Relaxed structures from a DFT study of these cases:
- bis(ethylcyclopentadienyl)ruthenium adsorbed on a full inhibitor layer of butanethiol (bound by BuSH + NH2* → C4H9S* + NH3; 3.4 per nm²) on Si(100)-(2×1), with one NH2 and one H on each dimer, and every NH2 on the same side of the row
- the reaction Si-H* + Ru(EtCp)2 → Si-Ru(EtCp)* + EtCpH (Ru(EtCp)2 = bis(ethylcyclopentadienyl)ruthenium) at a full inhibitor layer of butanethiol (bound by BuSH + NH2* → C4H9S* + NH3; 3.4 per nm²) on Si(100)-(2×1), with one NH2 and one H on each dimer, and every NH2 on the same side of the row
- the reaction [C4H9S]* + Ru(EtCp)2 → EtCp* + [C4H9S]Ru(EtCp) (Ru(EtCp)2 = bis(ethylcyclopentadienyl)ruthenium) at a full inhibitor layer of butanethiol (bound by BuSH + NH2* → C4H9S* + NH3; 3.4 per nm²) on Si(100)-(2×1), with one NH2 and one H on each dimer, and every NH2 on the same side of the row
- bis(ethylcyclopentadienyl)ruthenium adsorbed on a full inhibitor layer of butanethiol (bound by BuSH + NH2* → C4H9S* + NH3; 3.4 per nm²), less one molecule per cell, on Si(100)-(2×1), with one NH2 and one H on each dimer, and every NH2 on the same side of the row
- the reaction Si-H* + Ru(EtCp)2 → Si-Ru(EtCp)* + EtCpH (Ru(EtCp)2 = bis(ethylcyclopentadienyl)ruthenium) at a full inhibitor layer of butanethiol (bound by BuSH + NH2* → C4H9S* + NH3; 3.4 per nm²), less one molecule per cell, on Si(100)-(2×1), with one NH2 and one H on each dimer, and every NH2 on the same side of the row
- the reaction N-H* + Ru(EtCp)2 → N-Ru(EtCp)* + EtCpH (Ru(EtCp)2 = bis(ethylcyclopentadienyl)ruthenium) at a full inhibitor layer of butanethiol (bound by BuSH + NH2* → C4H9S* + NH3; 3.4 per nm²), less one molecule per cell, on Si(100)-(2×1), with one NH2 and one H on each dimer, and every NH2 on the same side of the row
- the reaction [C4H9S]* + Ru(EtCp)2 → EtCp* + [C4H9S]Ru(EtCp) (Ru(EtCp)2 = bis(ethylcyclopentadienyl)ruthenium) at a full inhibitor layer of butanethiol (bound by BuSH + NH2* → C4H9S* + NH3; 3.4 per nm²), less one molecule per cell, on Si(100)-(2×1), with one NH2 and one H on each dimer, and every NH2 on the same side of the row

They can include metastable forms and reference structures, such as a clean host or a free molecule. Learned potentials proposed many of the starting structures, and made any amorphous part.

A slab (C26H67NRuS3Si56), relaxed in r2SCAN+rVV10 with the first 32 atoms held:
154
Lattice="10.8715 0 0 0 10.8715 0 0 0 32.5" pbc="T T F"
H 0.806 0.806 6.005
H 6.239 0.804 6
H 1.912 1.912 6.005
H 7.35 1.914 6
H 3.524 3.524 6.005
H 8.957 3.522 6
H 4.63 4.63 6.005
H 10.068 4.632 6
H 0.804 6.239 6
H 6.242 6.242 6.005
H 7.348 7.348 6.005
H 1.914 7.35 6
H 3.522 8.957 6
H 8.959 8.959 6.005
H 4.632 10.068 6
H 10.066 10.066 6.005
Si 0 0 6.928
Si 5.436 0 6.928
Si 2.718 2.718 6.928
Si 8.154 2.718 6.928
Si 0 5.436 6.928
Si 5.436 5.436 6.928
Si 2.718 8.154 6.928
Si 8.154 8.154 6.928
Si 4.077 1.359 8.287
Si 9.513 1.359 8.287
Si 1.359 4.077 8.287
Si 6.795 4.077 8.287
Si 4.077 6.795 8.287
Si 9.513 6.795 8.287
Si 1.359 9.513 8.287
Si 6.795 9.513 8.287
Si 8.133 0.022 9.641
Si 5.456 2.698 9.645
Si 10.847 2.738 9.639
Si 8.171 5.418 9.649
Si 2.697 5.46 9.641
Si 0.024 8.132 9.644
Si 5.412 8.174 9.643
Si 2.745 10.845 9.645
Si 1.358 1.357 10.911
Si 4.077 4.085 10.923
Si 6.784 6.798 10.932
Si 9.515 9.517 10.921
Si 6.792 1.352 11.075
Si 9.51 4.071 11.075
Si 1.368 6.799 11.079
Si 4.081 9.504 11.087
Si 2.714 2.718 12.225
Si 8.15 8.165 12.238
Si 0.017 10.864 12.239
Si 5.427 5.438 12.261
Si 8.154 2.702 12.47
Si 0.008 5.431 12.459
Si 2.73 8.144 12.496
Si 5.445 10.862 12.483
Si 9.604 1.292 13.714
Si 3.988 1.415 13.7
Si 1.43 4.008 13.716
Si 6.724 4.125 13.722
Si 9.443 6.854 13.687
Si 1.3 9.578 13.735
Si 4.151 6.724 13.777
Si 6.882 9.453 13.757
Si 2.191 0.532 14.927
Si 4.912 3.201 14.908
Si 7.673 5.91 14.911
Si 10.382 8.612 14.918
Si 8.726 10.353 14.947
Si 0.485 2.249 14.963
Si 3.213 4.909 14.975
Si 5.994 7.627 14.959
H 2.568 0.214 16.335
H 5.241 2.798 16.305
H 8.054 5.573 16.313
H 10.705 8.209 16.317
H 8.188 2.225 16.37
N 10.854 2.775 16.534
H 5.652 10.344 16.534
H 6.71 1.423 16.93
H 4.079 9.629 16.945
H 0.634 3.373 17.033
S 2.492 5.235 16.986
S 8.604 10.81 17.049
C 7.772 1.564 17.137
H 10.485 2.057 17.146
S 5.855 8 17.063
H 2.164 8.307 17.114
C 5.132 9.671 17.223
H 10.308 5.845 17.406
H 4.718 4.502 17.469
H 0.302 10.225 17.591
H 7.634 4.191 17.896
C 3.972 5.027 18.064
H 8.547 7.788 18.076
C 1.898 8.724 18.074
H 4.371 6.02 18.273
C 0.914 9.725 18.326
H 4.792 1.332 18.386
H 6.189 3.338 18.401
C 10.111 6.213 18.402
C 7.966 2.164 18.521
C 7.242 3.497 18.647
H 9.034 2.305 18.725
C 5.29 10.117 18.668
H 3.422 0.3 18.765
C 9.184 7.241 18.755
H 6.353 10.282 18.878
C 4.473 0.486 19.009
H 2.847 3.547 19.178
H 7.594 1.465 19.279
Ru 0.322 7.88 19.33
C 2.455 8.336 19.329
H 4.966 9.303 19.326
H 0.84 1.804 19.351
C 3.664 4.258 19.351
H 3.236 7.608 19.471
H 4.54 3.648 19.596
C 10.739 5.758 19.599
H 0.609 4.973 19.664
C 0.842 9.954 19.737
H 9.886 0.142 19.893
C 7.369 4.116 20.029
H 6.834 5.067 20.087
C 9.245 7.417 20.171
H 8.415 4.32 20.265
H 2.503 5.792 20.331
C 10.853 0.107 20.403
C 0.629 1.493 20.378
C 1.809 9.094 20.355
C 4.6 0.839 20.484
C 3.355 5.144 20.553
H 3.986 1.699 20.748
H 4.212 5.807 20.723
C 10.216 6.507 20.705
H 8.664 8.123 20.747
H 5.636 1.072 20.751
H 10.852 2.245 20.835
H 6.967 3.452 20.801
H 1.579 1.485 20.918
H 4.279 10.869 21.104
H 2.006 9.028 21.416
H 10.657 10.677 21.436
H 2.192 3.712 21.695
C 3.078 4.341 21.816
H 3.918 3.688 22.063
C 10.554 6.31 22.148
H 0.75 6.092 22.242
H 9.942 4.231 22.292
H 2.905 4.995 22.674
H 8.673 5.378 22.715
H 10.378 7.246 22.686
C 9.744 5.182 22.791
H 9.998 5.069 23.847

A slab (C26H67NRuS3Si56), relaxed in r2SCAN+rVV10 with the first 32 atoms held:
154
Lattice="10.8715 0 0 0 10.8715 0 0 0 32.5" pbc="T T F"
H 0.806 0.806 6.005
H 6.239 0.804 6
H 1.912 1.912 6.005
H 7.35 1.914 6
H 3.524 3.524 6.005
H 8.957 3.522 6
H 4.63 4.63 6.005
H 10.068 4.632 6
H 0.804 6.239 6
H 6.242 6.242 6.005
H 7.348 7.348 6.005
H 1.914 7.35 6
H 3.522 8.957 6
H 8.959 8.959 6.005
H 4.632 10.068 6
H 10.066 10.066 6.005
Si 0 0 6.928
Si 5.436 0 6.928
Si 2.718 2.718 6.928
Si 8.154 2.718 6.928
Si 0 5.436 6.928
Si 5.436 5.436 6.928
Si 2.718 8.154 6.928
Si 8.154 8.154 6.928
Si 4.077 1.359 8.287
Si 9.513 1.359 8.287
Si 1.359 4.077 8.287
Si 6.795 4.077 8.287
Si 4.077 6.795 8.287
Si 9.513 6.795 8.287
Si 1.359 9.513 8.287
Si 6.795 9.513 8.287
Si 8.13 0.022 9.642
Si 5.456 2.697 9.645
Si 10.847 2.739 9.641
Si 8.17 5.419 9.646
Si 2.697 5.459 9.642
Si 0.023 8.133 9.642
Si 5.414 8.176 9.646
Si 2.747 10.843 9.641
Si 1.36 1.35 10.907
Si 4.079 4.083 10.925
Si 6.791 6.801 10.934
Si 9.511 9.513 10.919
Si 6.788 1.352 11.079
Si 9.503 4.073 11.074
Si 1.368 6.802 11.076
Si 4.084 9.512 11.089
Si 2.72 2.704 12.221
Si 0.011 10.861 12.231
Si 5.433 5.441 12.257
Si 8.155 8.164 12.251
Si 8.145 2.705 12.473
Si 0 5.436 12.451
Si 2.73 8.153 12.488
Si 5.445 10.866 12.499
Si 9.597 1.287 13.704
Si 3.992 1.423 13.727
Si 1.42 3.999 13.68
Si 6.719 4.132 13.732
Si 9.452 6.857 13.707
Si 1.298 9.584 13.727
Si 4.159 6.74 13.761
Si 6.885 9.45 13.769
Si 2.174 0.539 14.926
Si 0.468 2.257 14.949
Si 4.898 3.233 14.93
Si 3.19 4.929 14.918
Si 7.683 5.907 14.929
Si 10.397 8.621 14.935
Si 5.999 7.621 14.971
Si 8.727 10.357 14.96
H 2.516 0.203 16.338
H 5.221 2.888 16.344
H 8.068 5.558 16.329
H 10.756 8.236 16.333
H 8.071 2.219 16.385
N 10.8 2.763 16.513
H 5.451 10.303 16.456
S 2.265 5.292 16.822
H 3.938 9.488 16.894
H 6.632 1.347 16.953
H 0.556 3.371 17.027
H 10.426 2.032 17.108
S 5.833 8.002 17.072
S 8.596 10.82 17.059
C 7.687 1.538 17.153
C 4.984 9.62 17.175
H 4.302 4.478 17.829
H 0.537 10.091 17.756
H 8.729 7.738 17.902
H 2.297 8.037 17.869
H 7.447 4.162 17.985
H 4.617 1.326 18.095
C 3.567 5.235 18.11
H 10.466 5.676 18.11
H 4.07 6.203 18.14
C 7.883 2.131 18.54
H 3.242 0.357 18.591
H 6.062 3.279 18.608
C 0.978 9.675 18.649
C 5.101 10.152 18.595
H 8.95 2.307 18.71
C 1.914 8.597 18.711
C 4.295 0.559 18.81
C 7.136 3.443 18.751
C 9.132 7.329 18.815
H 6.159 10.323 18.824
C 10.045 6.239 18.93
H 0.936 1.869 19.195
H 7.567 1.402 19.296
H 4.744 9.389 19.295
H 2.441 3.918 19.386
C 2.906 4.909 19.439
H 2.098 5.627 19.619
H 9.821 0.4 19.724
Ru 0.096 8.033 19.77
C 0.703 10.117 19.984
C 7.401 4.018 20.135
C 8.83 7.79 20.131
C 2.23 8.374 20.087
C 4.425 1.083 20.233
C 0.573 1.736 20.219
H 6.962 5.011 20.248
H 8.474 4.12 20.309
C 10.305 6.031 20.321
C 10.708 0.402 20.361
H 3.853 2.002 20.373
H 8.163 8.604 20.377
H 5.467 1.297 20.485
H 10.793 2.58 20.462
H 4.66 4.186 20.457
H 2.921 7.637 20.47
C 3.893 4.951 20.599
H 4.425 5.91 20.592
H 0.077 5.269 20.734
H 4.051 0.345 20.948
H 1.442 1.774 20.88
H 6.991 3.372 20.917
C 1.489 9.312 20.868
C 9.552 6.99 21.074
H 10.359 0.276 21.39
C 3.199 4.753 21.94
H 1.518 9.411 21.944
H 2.672 3.795 21.968
H 2.46 5.539 22.113
C 9.446 7.084 22.563
H 3.909 4.768 22.768
H 9.214 8.119 22.831
H 8.586 6.484 22.89
H 0.691 7.194 22.983
H 0.027 5.565 23.115
C 10.692 6.62 23.306
H 10.575 6.744 24.384

A slab (C12H49NS3Si56), relaxed in r2SCAN+rVV10 with the first 32 atoms held:
121
Lattice="10.8715 0 0 0 10.8715 0 0 0 27.5" pbc="T T F"
H 0.806 0.806 6.005
H 6.239 0.804 6
H 1.912 1.912 6.005
H 7.35 1.914 6
H 3.524 3.524 6.005
H 8.957 3.522 6
H 4.63 4.63 6.005
H 10.068 4.632 6
H 0.804 6.239 6
H 6.242 6.242 6.005
H 7.348 7.348 6.005
H 1.914 7.35 6
H 3.522 8.957 6
H 8.959 8.959 6.005
H 4.632 10.068 6
H 10.066 10.066 6.005
Si 0 0 6.928
Si 5.436 0 6.928
Si 2.718 2.718 6.928
Si 8.154 2.718 6.928
Si 0 5.436 6.928
Si 5.436 5.436 6.928
Si 2.718 8.154 6.928
Si 8.154 8.154 6.928
Si 4.077 1.359 8.287
Si 9.513 1.359 8.287
Si 1.359 4.077 8.287
Si 6.795 4.077 8.287
Si 4.077 6.795 8.287
Si 9.513 6.795 8.287
Si 1.359 9.513 8.287
Si 6.795 9.513 8.287
Si 8.129 0.023 9.641
Si 5.456 2.698 9.645
Si 10.847 2.74 9.641
Si 8.169 5.419 9.647
Si 2.698 5.458 9.642
Si 0.024 8.132 9.641
Si 5.414 8.176 9.647
Si 2.747 10.844 9.642
Si 1.361 1.354 10.907
Si 4.079 4.084 10.927
Si 6.79 6.801 10.937
Si 9.511 9.513 10.913
Si 6.787 1.353 11.078
Si 9.502 4.074 11.075
Si 1.37 6.801 11.075
Si 4.085 9.513 11.09
Si 2.721 2.707 12.225
Si 8.158 8.166 12.248
Si 0.009 10.862 12.223
Si 5.43 5.442 12.265
Si 0.003 5.437 12.45
Si 8.143 2.705 12.472
Si 2.732 8.151 12.488
Si 5.445 10.868 12.499
Si 9.596 1.286 13.697
Si 3.992 1.425 13.731
Si 1.42 4.003 13.685
Si 6.718 4.131 13.735
Si 9.457 6.859 13.703
Si 1.296 9.584 13.716
Si 4.157 6.74 13.773
Si 6.887 9.452 13.767
Si 2.169 0.533 14.917
Si 0.468 2.254 14.942
Si 4.895 3.234 14.94
Si 3.182 4.934 14.938
Si 7.691 5.907 14.922
Si 10.396 8.629 14.93
Si 6.01 7.618 14.969
Si 8.731 10.357 14.956
H 2.501 0.183 16.328
H 8.077 5.57 16.323
H 10.749 8.269 16.335
H 8.05 2.175 16.363
H 5.225 2.88 16.351
H 5.297 10.244 16.436
N 10.797 2.749 16.505
S 2.256 5.301 16.847
H 3.872 9.323 16.945
H 6.64 1.295 16.986
H 0.527 3.389 17.012
H 10.46 2.005 17.104
S 5.886 7.995 17.073
S 8.629 10.801 17.058
C 7.698 1.503 17.153
C 4.915 9.542 17.186
H 7.347 4.085 17.822
H 4.271 4.467 17.88
H 4.5 1.251 17.996
C 3.573 5.272 18.121
H 4.118 6.217 18.081
C 7.923 2.136 18.517
H 3.166 0.298 18.601
H 8.992 2.333 18.649
C 5.049 10.124 18.586
H 6.077 3.231 18.678
C 7.153 3.441 18.685
C 4.224 0.524 18.768
H 6.106 10.328 18.784
H 7.642 1.428 19.305
H 4.734 9.374 19.321
H 2.412 4.087 19.489
C 2.937 5.049 19.484
H 2.176 5.817 19.666
C 7.538 4.171 19.964
H 8.612 4.374 19.983
H 7.018 5.127 20.05
C 4.406 1.142 20.148
H 5.451 1.398 20.333
H 3.815 2.054 20.254
H 4.738 4.322 20.404
C 3.97 5.075 20.605
H 4.484 6.042 20.599
H 7.297 3.576 20.849
H 4.092 0.449 20.933
H 2.851 3.851 22.001
C 3.35 4.823 21.973
H 2.604 5.583 22.213
H 4.104 4.833 22.761

A slab (C12H49NS3Si56), relaxed in r2SCAN+rVV10 with the first 32 atoms held:
121
Lattice="10.8715 0 0 0 10.8715 0 0 0 27.5" pbc="T T F"
H 0.806 0.806 6.005
H 6.239 0.804 6
H 1.912 1.912 6.005
H 7.35 1.914 6
H 3.524 3.524 6.005
H 8.957 3.522 6
H 4.63 4.63 6.005
H 10.068 4.632 6
H 0.804 6.239 6
H 6.242 6.242 6.005
H 7.348 7.348 6.005
H 1.914 7.35 6
H 3.522 8.957 6
H 8.959 8.959 6.005
H 4.632 10.068 6
H 10.066 10.066 6.005
Si 0 0 6.928
Si 5.436 0 6.928
Si 2.718 2.718 6.928
Si 8.154 2.718 6.928
Si 0 5.436 6.928
Si 5.436 5.436 6.928
Si 2.718 8.154 6.928
Si 8.154 8.154 6.928
Si 4.077 1.359 8.287
Si 9.513 1.359 8.287
Si 1.359 4.077 8.287
Si 6.795 4.077 8.287
Si 4.077 6.795 8.287
Si 9.513 6.795 8.287
Si 1.359 9.513 8.287
Si 6.795 9.513 8.287
Si 8.131 0.021 9.644
Si 5.459 2.692 9.642
Si 10.846 2.74 9.642
Si 8.171 5.419 9.645
Si 2.697 5.46 9.64
Si 0.02 8.134 9.643
Si 5.414 8.178 9.648
Si 2.747 10.845 9.642
Si 1.361 1.353 10.907
Si 4.081 4.079 10.914
Si 6.798 6.804 10.933
Si 9.511 9.514 10.926
Si 6.786 1.347 11.083
Si 9.498 4.073 11.076
Si 1.367 6.805 11.073
Si 4.087 9.519 11.092
Si 2.722 2.71 12.217
Si 5.438 5.433 12.24
Si 0.015 10.864 12.233
Si 8.151 8.169 12.262
Si 0 5.438 12.445
Si 8.14 2.7 12.476
Si 2.731 8.158 12.484
Si 5.444 10.869 12.515
Si 9.595 1.286 13.705
Si 3.982 1.434 13.736
Si 1.422 4.005 13.671
Si 6.707 4.127 13.73
Si 4.162 6.729 13.729
Si 9.457 6.857 13.707
Si 1.304 9.589 13.734
Si 6.879 9.449 13.797
Si 2.169 0.546 14.945
Si 0.463 2.272 14.94
Si 4.873 3.25 14.945
Si 3.167 4.964 14.923
Si 7.69 5.894 14.915
Si 10.402 8.624 14.937
Si 5.993 7.589 14.965
Si 8.738 10.354 14.966
H 8.071 5.543 16.315
H 10.76 8.263 16.34
H 2.53 0.206 16.357
H 8.025 2.187 16.352
H 5.196 2.888 16.354
N 10.806 2.867 16.473
H 5.26 10.103 16.626
S 2.341 5.623 16.812
H 6.622 1.254 16.909
H 0.49 3.6 16.896
C 7.664 1.499 17.125
S 5.832 7.806 17.085
S 8.647 10.828 17.063
H 10.493 2.19 17.157
H 3.841 9.179 17.157
C 4.902 9.359 17.346
H 4.482 4.92 17.681
H 2.901 2.923 17.862
H 7.15 4.074 17.85
C 3.48 4.98 18.104
H 4.761 1.039 18.424
C 7.798 2.13 18.502
H 5.875 3.082 18.525
H 8.845 2.398 18.68
C 6.923 3.369 18.657
C 3.013 3.651 18.675
C 5.149 9.823 18.773
H 0.958 4.261 18.87
H 3.503 5.756 18.874
H 6.229 9.944 18.917
H 3.359 0.142 18.965
H 1.031 1.732 19.037
C 4.438 0.254 19.118
H 7.534 1.392 19.269
H 3.805 3.265 19.329
C 1.715 3.745 19.47
H 4.829 9.037 19.467
C 1.19 2.382 19.902
C 7.103 4.051 20.005
H 8.137 4.373 20.145
H 6.467 4.936 20.087
H 1.881 4.378 20.349
H 0.242 2.469 20.435
C 4.721 0.676 20.554
H 1.898 1.875 20.562
H 5.795 0.776 20.727
H 4.255 1.631 20.801
H 6.849 3.375 20.825
H 4.344 10.803 21.259

A slab (C12H49NS3Si56), relaxed in r2SCAN+rVV10 with the first 32 atoms held:
121
Lattice="10.8715 0 0 0 10.8715 0 0 0 27.5" pbc="T T F"
H 0.806 0.806 6.005
H 6.239 0.804 6
H 1.912 1.912 6.005
H 7.35 1.914 6
H 3.524 3.524 6.005
H 8.957 3.522 6
H 4.63 4.63 6.005
H 10.068 4.632 6
H 0.804 6.239 6
H 6.242 6.242 6.005
H 7.348 7.348 6.005
H 1.914 7.35 6
H 3.522 8.957 6
H 8.959 8.959 6.005
H 4.632 10.068 6
H 10.066 10.066 6.005
Si 0 0 6.928
Si 5.436 0 6.928
Si 2.718 2.718 6.928
Si 8.154 2.718 6.928
Si 0 5.436 6.928
Si 5.436 5.436 6.928
Si 2.718 8.154 6.928
Si 8.154 8.154 6.928
Si 4.077 1.359 8.287
Si 9.513 1.359 8.287
Si 1.359 4.077 8.287
Si 6.795 4.077 8.287
Si 4.077 6.795 8.287
Si 9.513 6.795 8.287
Si 1.359 9.513 8.287
Si 6.795 9.513 8.287
Si 8.129 0.023 9.641
Si 5.456 2.697 9.645
Si 10.847 2.74 9.641
Si 8.169 5.419 9.647
Si 2.698 5.458 9.641
Si 0.023 8.133 9.642
Si 5.415 8.176 9.646
Si 2.747 10.844 9.642
Si 1.36 1.354 10.907
Si 4.08 4.083 10.925
Si 6.791 6.801 10.936
Si 9.509 9.513 10.916
Si 6.787 1.352 11.079
Si 9.503 4.073 11.075
Si 1.369 6.8 11.075
Si 4.085 9.512 11.089
Si 2.721 2.707 12.223
Si 0.007 10.864 12.224
Si 5.431 5.441 12.26
Si 8.156 8.166 12.251
Si 8.144 2.704 12.473
Si 0.003 5.436 12.45
Si 2.733 8.149 12.487
Si 5.445 10.866 12.5
Si 9.594 1.285 13.703
Si 3.991 1.423 13.729
Si 1.421 4.001 13.685
Si 6.717 4.132 13.732
Si 9.456 6.858 13.704
Si 1.297 9.584 13.713
Si 4.156 6.734 13.768
Si 6.884 9.449 13.773
Si 2.167 0.534 14.916
Si 0.468 2.255 14.944
Si 4.898 3.231 14.936
Si 3.185 4.929 14.938
Si 7.687 5.908 14.923
Si 10.4 8.626 14.928
Si 6 7.614 14.971
Si 8.73 10.352 14.962
H 2.499 0.183 16.327
H 5.24 2.872 16.343
H 8.075 5.567 16.323
H 10.771 8.261 16.328
H 8.075 2.177 16.391
H 5.269 10.231 16.431
N 10.813 2.765 16.509
S 2.292 5.326 16.859
H 3.844 9.315 16.945
H 6.659 1.302 17.004
H 0.548 3.417 16.995
H 10.49 2.03 17.125
S 5.851 7.982 17.076
S 8.638 10.792 17.065
C 7.718 1.499 17.174
C 4.886 9.533 17.185
H 7.484 4.101 17.875
H 4.114 4.187 17.949
H 4.499 1.252 17.982
H 4.338 5.948 17.982
C 3.613 5.143 18.114
C 7.945 2.115 18.546
H 3.15 0.313 18.577
H 6.14 3.284 18.646
C 5.021 10.12 18.581
H 9.018 2.271 18.7
C 7.221 3.446 18.712
C 4.208 0.529 18.754
H 6.08 10.315 18.784
H 7.623 1.413 19.324
H 4.693 9.379 19.319
C 2.986 5.186 19.499
H 2.293 4.344 19.614
H 2.387 6.098 19.604
C 7.568 4.132 20.025
C 4.381 1.15 20.134
H 8.645 4.304 20.098
H 7.071 5.098 20.115
H 3.777 2.053 20.242
H 5.424 1.421 20.318
H 4.691 4.271 20.439
H 4.689 6.02 20.507
C 4.043 5.14 20.596
H 4.079 0.452 20.918
H 7.271 3.52 20.882
C 3.434 5.077 21.99
H 2.823 4.179 22.108
H 2.791 5.94 22.177
H 4.204 5.061 22.762

A slab (C26H67NRuS3Si56), relaxed in r2SCAN+rVV10 with the first 32 atoms held:
154
Lattice="10.8715 0 0 0 10.8715 0 0 0 32.5" pbc="T T F"
H 0.806 0.806 6.005
H 6.239 0.804 6
H 1.912 1.912 6.005
H 7.35 1.914 6
H 3.524 3.524 6.005
H 8.957 3.522 6
H 4.63 4.63 6.005
H 10.068 4.632 6
H 0.804 6.239 6
H 6.242 6.242 6.005
H 7.348 7.348 6.005
H 1.914 7.35 6
H 3.522 8.957 6
H 8.959 8.959 6.005
H 4.632 10.068 6
H 10.066 10.066 6.005
Si 0 0 6.928
Si 5.436 0 6.928
Si 2.718 2.718 6.928
Si 8.154 2.718 6.928
Si 0 5.436 6.928
Si 5.436 5.436 6.928
Si 2.718 8.154 6.928
Si 8.154 8.154 6.928
Si 4.077 1.359 8.287
Si 9.513 1.359 8.287
Si 1.359 4.077 8.287
Si 6.795 4.077 8.287
Si 4.077 6.795 8.287
Si 9.513 6.795 8.287
Si 1.359 9.513 8.287
Si 6.795 9.513 8.287
Si 8.146 0.005 9.639
Si 5.461 2.694 9.63
Si 2.674 5.478 9.628
Si 0.019 8.136 9.648
Si 2.737 10.846 9.644
Si 10.848 2.742 9.651
Si 8.176 5.418 9.651
Si 5.423 8.17 9.655
Si 1.342 1.34 10.927
Si 4.066 4.095 10.864
Si 9.513 9.501 10.948
Si 6.81 1.347 11.047
Si 6.82 6.807 10.954
Si 9.526 4.097 11.093
Si 1.346 6.803 11.091
Si 4.061 9.494 11.079
Si 2.721 2.74 12.174
Si 5.406 5.434 12.201
Si 8.206 8.132 12.32
Si 0.006 10.84 12.282
Si 8.165 2.701 12.442
Si 5.453 10.854 12.426
Si 10.859 5.479 12.524
Si 2.691 8.155 12.504
Si 4.027 1.439 13.604
Si 6.71 4.123 13.632
Si 9.592 1.311 13.737
Si 1.451 4.02 13.684
Si 4.14 6.717 13.721
Si 6.862 9.46 13.729
Si 1.245 9.535 13.809
Si 9.506 6.912 13.9
Si 2.24 0.55 14.791
Si 0.538 2.243 14.909
Si 4.961 3.174 14.867
Si 3.265 4.877 14.925
Si 7.613 5.874 14.876
Si 5.955 7.627 14.907
Si 8.724 10.315 14.884
Si 10.42 8.687 15.296
H 2.749 0.36 16.171
H 5.33 2.76 16.26
H 7.752 5.354 16.266
N 0.138 2.707 16.539
H 4.174 9.893 16.544
H 2.225 9 16.665
H 5.87 10.372 16.712
H 8.481 7.363 16.795
S 2.55 5.124 16.949
H 7.168 1.468 16.964
H 0.807 3.333 16.98
S 5.614 7.998 16.993
H 8.858 1.929 17.125
C 5.081 9.737 17.124
S 8.486 10.385 17.067
H 10.832 1.925 17.156
C 8.094 1.25 17.507
H 4.857 4.669 17.477
H 1.425 0.531 17.627
H 9.166 5.152 17.612
H 10.773 5.81 17.566
C 9.154 7.312 17.64
C 1.71 9.182 17.595
Ru 10.411 9.104 17.765
C 4.031 5.112 18.037
C 9.782 5.975 17.999
C 1.274 10.448 18.098
H 4.288 6.15 18.243
H 3.527 0.828 18.367
H 1.587 7.127 18.456
C 1.377 8.179 18.549
H 5.201 1.284 18.555
C 4.856 10.021 18.6
H 6.722 3.22 18.804
C 8.805 7.971 18.846
C 4.441 0.581 18.913
H 7.95 8.63 18.925
C 7.895 1.424 19.001
H 8.44 3.502 18.972
H 4.091 9.336 18.983
H 10.58 2.053 19.13
H 3.499 3.313 19.09
H 5.779 9.785 19.145
H 7.077 0.787 19.349
C 7.616 2.884 19.345
C 3.767 4.35 19.323
C 0.692 10.235 19.392
H 8.787 1.085 19.529
C 9.774 5.987 19.5
H 1.416 2.069 19.574
C 0.755 8.839 19.643
H 1.725 4.924 19.695
C 0.41 1.84 19.936
H 4.713 4.311 19.88
C 9.199 7.108 19.974
H 10.181 5.189 20.113
C 2.696 4.988 20.2
H 2.914 6.057 20.303
C 0.315 0.398 20.414
C 4.22 0.751 20.41
H 0.396 8.352 20.535
H 3.404 0.106 20.749
H 3.976 1.779 20.681
H 10.186 0.189 20.805
H 0.185 2.531 20.75
C 7.44 3.118 20.838
H 5.115 0.464 20.97
H 7.291 4.178 21.055
H 6.998 8.435 21.077
H 6.581 2.566 21.228
H 0.991 0.271 21.269
H 8.325 2.788 21.389
H 6.871 6.713 21.415
C 8.915 7.453 21.399
H 2.376 3.287 21.516
C 2.602 4.353 21.581
C 7.418 7.622 21.671
H 9.419 8.392 21.664
H 3.546 4.455 22.123
H 9.326 6.677 22.052
H 1.82 4.821 22.182
H 7.235 7.847 22.723
